Task: estimate the PET-OMat-S (machine-learned potential) result for AlNiP (P4/nmm, No. 129).
Answer: arithmetic mean of the Voigt and Reuss shear moduli 39.11 GPa, E_Hill 105.7 GPa, elastic stiffness constant C11 179.3 GPa, elastic stiffness constant C12 43.96 GPa, elastic stiffness constant C13 101.5 GPa and elastic stiffness constant C33 275.7 GPa

Q: What does SevenNet-0 (machine-learned potential) give for Ti3Ir2ZnGa2Al (Amm2, No. 38)?
A: The arithmetic mean of the Voigt and Reuss shear moduli is 28.98 GPa, the E_Hill is 80.82 GPa, the isotropic Poisson ratio (VRH) is 0.394, the longitudinal sound speed in the polycrystalline material is 4.249 km s⁻¹, the S-wave velocity of the polycrystalline material is 1.776 km s⁻¹ and the θ_D from elastic constants is 241.1 K.

Q: What does PBEsol give for CuAgCdSnS2Se2 (P1, No. 1)?
A: The arithmetic mean of the Voigt and Reuss shear moduli is 18.71 GPa, the E_Hill is 51.04 GPa, the maximum phonon frequency at Γ (simulation cell) is 318.8 cm⁻¹, the ΔH_mix relative to Ag2CdSnS2Se2 (C2) and Cu2CdSnS2Se2 (C2) is -2.428 meV atom⁻¹, the isotropic Poisson ratio (VRH) is 0.364 and the longitudinal sound speed in the polycrystalline material is 4.006 km s⁻¹.

Q: What does PET-OMat-S (machine-learned potential) give for Tl3BiTe4 (I4/mmm, No. 139)?
A: The arithmetic mean of the Voigt and Reuss shear moduli is 10.39 GPa, the E_Hill is 27.83 GPa, the elastic stiffness constant C11 is 62.07 GPa, the elastic stiffness constant C12 is 27.29 GPa, the elastic stiffness constant C13 is 10.96 GPa and the elastic stiffness constant C33 is 45.42 GPa.

Q: What does BEEF-vdW give for InAlS3 (Cmc21, No. 36)?
A: The arithmetic mean of the Voigt and Reuss shear moduli is 15.26 GPa, the E_Hill is 39.06 GPa and the isotropic Poisson ratio (VRH) is 0.280.

Q: What does PET-MAD-S 1.6 (machine-learned potential) give for BAl2PAs2 (I-4m2, No. 119)?
A: The arithmetic mean of the Voigt and Reuss shear moduli is 57.83 GPa, the E_Hill is 141.6 GPa, the elastic stiffness constant C11 is 166.6 GPa, the elastic stiffness constant C12 is 26.18 GPa, the elastic stiffness constant C13 is 56.76 GPa and the elastic stiffness constant C33 is 158.7 GPa.

Task: estimate the SevenNet-l3i5 (machine-learned potential) result for Ti2Al3 (C2/m, No. 12) (remark: doubtful: it relaxed to a cell whose proportions differ from the given one's by over 8%).
Answer: arithmetic mean of the Voigt and Reuss shear moduli 36.19 GPa, E_Hill 97.88 GPa, isotropic Poisson ratio (VRH) 0.352, longitudinal sound speed in the polycrystalline material 6.572 km s⁻¹, S-wave velocity of the polycrystalline material 3.138 km s⁻¹ and θ_D from elastic constants 417.3 K

Task: estimate the PET-MAD-S 1.6+D3(BJ) (machine-learned potential) result for Mg2Cd4ZnSe7 (R3m, No. 160).
Answer: arithmetic mean of the Voigt and Reuss shear moduli 17.20 GPa, E_Hill 46.44 GPa, elastic stiffness constant C11 78.46 GPa, elastic stiffness constant C12 39.40 GPa, elastic stiffness constant C13 35.50 GPa and elastic stiffness constant C33 87.54 GPa

Q: What does PET-OMat-S (machine-learned potential) give for AlNbMo4 (P-3m1, No. 164)?
A: The arithmetic mean of the Voigt and Reuss shear moduli is 63.68 GPa, the E_Hill is 172.7 GPa, the elastic stiffness constant C11 is 298.6 GPa, the elastic stiffness constant C12 is 165.2 GPa, the elastic stiffness constant C13 is 142.6 GPa and the elastic stiffness constant C33 is 305.4 GPa.

Q: What does LDA give for Ag2HgSnSe4 (I-42m, No. 121)?
A: The arithmetic mean of the Voigt and Reuss shear moduli is 14.61 GPa, the E_Hill is 40.51 GPa, the elastic stiffness constant C11 is 69.59 GPa, the elastic stiffness constant C12 is 53.54 GPa, the elastic stiffness constant C13 is 53.93 GPa and the elastic stiffness constant C33 is 71.22 GPa.

Q: What does PBEsol give for Cs2RbKCl3F (Pm, No. 6)?
A: The arithmetic mean of the Voigt and Reuss shear moduli is 5.16 GPa, the E_Hill is 13.20 GPa, the maximum phonon frequency at Γ (simulation cell) is 172.8 cm⁻¹, the ΔH_mix relative to Cs2RbKF4 (P2/m) and Cs2RbKCl4 (P2/m) is 35.40 meV atom⁻¹, the isotropic Poisson ratio (VRH) is 0.279 and the longitudinal sound speed in the polycrystalline material is 2.329 km s⁻¹.

Q: What does MACE-MPA-0 (machine-learned potential) give for Ta2Ti3C2N3 (P-6m2, No. 187)?
A: The arithmetic mean of the Voigt and Reuss shear moduli is 94.20 GPa, the E_Hill is 254.7 GPa, the elastic stiffness constant C11 is 510.0 GPa, the elastic stiffness constant C12 is 197.9 GPa, the elastic stiffness constant C13 is 137.8 GPa and the elastic stiffness constant C33 is 614.3 GPa.

Task: estimate the PET-OMat-S (machine-learned potential) result for CdSnAsSb (R3m, No. 160).
Answer: arithmetic mean of the Voigt and Reuss shear moduli 14.61 GPa, E_Hill 38.72 GPa, elastic stiffness constant C11 70.47 GPa, elastic stiffness constant C12 32.42 GPa, elastic stiffness constant C13 17.84 GPa and elastic stiffness constant C33 59.71 GPa

Q: What does Stillinger-Weber (force field) give for CdZn3S2Se2 (Pm, No. 6)?
A: The arithmetic mean of the Voigt and Reuss shear moduli is 33.61 GPa, the E_Hill is 87.33 GPa, the isotropic Poisson ratio (VRH) is 0.299, the longitudinal sound speed in the polycrystalline material is 4.899 km s⁻¹, the S-wave velocity of the polycrystalline material is 2.622 km s⁻¹ and the θ_D from elastic constants is 308.7 K.

Task: estimate the PET-OMAD-S (machine-learned potential) result for BaMgRh2N2 (P4/mmm).
Answer: arithmetic mean of the Voigt and Reuss shear moduli 44.60 GPa, E_Hill 117.3 GPa, elastic stiffness constant C11 139.5 GPa, elastic stiffness constant C12 35.62 GPa, elastic stiffness constant C13 55.00 GPa and elastic stiffness constant C33 564.5 GPa

Task: estimate the WC result for KGeSb (P3m1).
Answer: arithmetic mean of the Voigt and Reuss shear moduli 16.49 GPa, E_Hill 41.52 GPa, elastic stiffness constant C11 64.74 GPa, elastic stiffness constant C12 17.28 GPa and elastic stiffness constant C13 16.77 GPa

Task: estimate the PET-OMat-S (machine-learned potential) result for AgAuSn4 (P4/mmm, No. 123).
Answer: arithmetic mean of the Voigt and Reuss shear moduli 4.44 GPa, E_Hill 12.93 GPa, elastic stiffness constant C11 58.20 GPa, elastic stiffness constant C12 51.24 GPa, elastic stiffness constant C13 46.00 GPa and elastic stiffness constant C33 59.90 GPa

Q: What does PET-OMat-S (machine-learned potential) give for ordered Pd2Si0.75Ge0.25 (I4mm, No. 107)?
A: The arithmetic mean of the Voigt and Reuss shear moduli is 37.48 GPa, the E_Hill is 104.1 GPa, the maximum phonon frequency at Γ (simulation cell) is 395.1 cm⁻¹, the ΔH_mix relative to Pd2Si (P4/nmm) and Pd2Ge (P4/nmm) is 2.774 meV atom⁻¹, the isotropic Poisson ratio (VRH) is 0.389 and the longitudinal sound speed in the polycrystalline material is 4.735 km s⁻¹.

Q: What does MACE-MPA-0 (machine-learned potential) give for Ge3C5 (P1, No. 1)?
A: The arithmetic mean of the Voigt and Reuss shear moduli is 41.83 GPa, the E_Hill is 110.0 GPa, the isotropic Poisson ratio (VRH) is 0.315, the longitudinal sound speed in the polycrystalline material is 5.649 km s⁻¹, the S-wave velocity of the polycrystalline material is 2.937 km s⁻¹ and the θ_D from elastic constants is 428.6 K.

Q: What does MACE-MPA-0 (machine-learned potential) give for Y4PbGe7 (Cm, No. 8)?
A: The arithmetic mean of the Voigt and Reuss shear moduli is 29.90 GPa, the E_Hill is 76.43 GPa, the maximum phonon frequency at Γ (simulation cell) is 197.6 cm⁻¹, the ΔH_mix relative to YGe2 (Cmcm) and YPb2 (Cmcm) is 68.74 meV atom⁻¹, the isotropic Poisson ratio (VRH) is 0.278 and the longitudinal sound speed in the polycrystalline material is 3.872 km s⁻¹.

Task: estimate the MACE-MPA-0 (machine-learned potential) result for NbW2Mo2C5 (P3m1, No. 156).
Answer: arithmetic mean of the Voigt and Reuss shear moduli 167.3 GPa, E_Hill 441.0 GPa, elastic stiffness constant C11 632.0 GPa, elastic stiffness constant C12 270.5 GPa, elastic stiffness constant C13 269.1 GPa and elastic stiffness constant C33 773.4 GPa

Q: What does SevenNet-0 (machine-learned potential) give for ZnCdH2O2F2 (Pm, No. 6)?
A: The arithmetic mean of the Voigt and Reuss shear moduli is 18.64 GPa, the E_Hill is 51.88 GPa, the isotropic Poisson ratio (VRH) is 0.392, the longitudinal sound speed in the polycrystalline material is 4.651 km s⁻¹, the S-wave velocity of the polycrystalline material is 1.964 km s⁻¹ and the θ_D from elastic constants is 299.8 K.

Q: What does SevenNet-0+D3(BJ) (machine-learned potential) give for PbCd3Se2S2 (C2, No. 5)?
A: The arithmetic mean of the Voigt and Reuss shear moduli is 7.41 GPa, the E_Hill is 21.02 GPa, the maximum phonon frequency at Γ (simulation cell) is 258.3 cm⁻¹, the ΔH_mix relative to PbCd3Se4 (I-42m) and PbCd3S4 (I-42m) is -2.608 meV atom⁻¹, the isotropic Poisson ratio (VRH) is 0.418 and the longitudinal sound speed in the polycrystalline material is 3.093 km s⁻¹.

Q: What does PET-OMat-S (machine-learned potential) give for PrAuSi (P63mc) (remark: doubtful)?
A: The arithmetic mean of the Voigt and Reuss shear moduli is 41.67 GPa, the E_Hill is 107.9 GPa, the elastic stiffness constant C11 is 165.2 GPa, the elastic stiffness constant C12 is 76.16 GPa, the elastic stiffness constant C13 is 59.12 GPa and the elastic stiffness constant C33 is 101.2 GPa.